HSE06 on r2SCAN geometries gives an In atom (neighbours O at 2.10, 2.15, 2.15, 2.18 and 2.19 Å; nearest metal Zn at 2.92 Å; 4.38 Å from the defect) at an O vacancy (charge +1; the missing O was bonded to 3 In; nearest metals In at 1.8 Å, In at 2.0 Å, In at 2.2 Å, Zn at 3.2 Å and Zn at 3.4 Å) in low-density non-crystalline InGaZnO4 (mass density 4.75 g/cm³) (remark: a learned potential made the glass; this form is never the stable one in HSE06) an integrated s spin density within the atom's PAW sphere of 0.004 electrons, a p-orbital spin population in the atom's PAW sphere of 0.000 electrons and a d contribution to the atomic spin moment inside the PAW sphere of 0.001 electrons.